First-principles data

| formula | case | method | remark | E − E_V of amorphous HfO2 for the vertical -1 → -2 transition [eV] | relaxation energy after the vertical transition from charge -1 to -2 [eV] | ΔQ (-1/-2) [amu^½ Å] |
|---|---|---|---|---|---|---|
| O interstitial near the amorphous HfO2/amorphous SiO2 interface | 4.0 Å into the amorphous SiO2 from interface 1, bonded to 2 O at charge +2, bonded to 3 Hf at charge -2 | HSE06 | one site in one model; a metastable level; the defect moves or rebonds away from this site; not converged with the cell's size; its depth differs with its charge; this method missed its lab check; includes rebonding | 3.41 | 2.26 | 9.3 |